First-principles data

DFT-r2SCAN run on a-InGaZnO4, Ga atom (bonded to 4 O; 3.09 Å from the defect) at an O vacancy (charge +2; the missing O was bonded to 3 In and 1 Zn; nearest metals In at 2.2 Å, Zn at 2.3 Å, In at 2.4 Å, In at 2.6 Å and Ga at 3.1 Å) (remark: such values missed their lab check; a learned potential made the glass) finished: ⁷¹Ga quadrupole coupling constant (C_Q) = -18.5 MHz, quadrupolar asymmetry parameter ηQ = 0.46